Compound	Space group	System	Theory	Remark	Result
MoAgNi2	I4/mmm	-	DFT-PBEsol	-	formation energy 0.26 eV atom⁻¹
TaMo8	I4/mmm	at 4.5 GPa	DFT (r2SCAN)	without LO-TO splitting	ω_max(Γ) 285 cm^-1
hexagonal RbSe	No. 187	-	DFT-PBEsol	-	lowest optical phonon frequency at Γ (imaginary shown as negative) 49.55 cm^-1
NaAgF2	P21/m	-	evGW@r2SCAN	-	calculated Eg (direct) 4.898 eV